Computed values

PBEsol on HSE06 geometries predicts that arsenic at the oxygen position (AsO) in ZnO (charge +1, spin 1, about C1 symmetry, nucleus: Zn with 3 O at 1.93 to 1.94 Å and 1 As at 2.47 Å, 2.47 Å from the atom with the most spin) has a ⁶⁷Zn quadrupolar coupling constant CQ of 38.1 MHz and an integrated spin magnetization in the atom's Voronoi volume of 0.087 electrons.